Crystal, Space group, Case, Method, Remark, Isotropic ⁷³Ge hyperfine coupling a [MHz], Axial ⁷³Ge hyperfine coupling b (A∥ = a + 2b) [MHz]
diamond-cubic Ge, Fd-3m, "Al on Ge's site next to N on Ge's site, at the measured lattice, charge -1, spin 1/2, about Cs symmetry, nucleus: Ge with 3 Ge at 2.45 to 2.46 Å, with the most spin", r2SCAN on HSE06 geometries, this charge is never the stable one; the isotropic part lacks core polarization, -184, -19.0